r²SCAN run on H at the Σ13 (431)[-111] STGB in bcc Mo, lowest-energy interstitial site, one solute atom per 1.01 nm² (remark: this method missed its lab check) finished: ΔE_seg from a bulk Mo interstitial site (negative = attractive) = -0.78 eV